Compound  Space group  Case  Method  Electronic density of states near the Fermi level (within about 0.2 eV) [states/eV per atom]
TiVMo₂N₄  P3m1  (112̄0)-oriented surface, 4.2 Å slab  HSEsol+SOC  0.236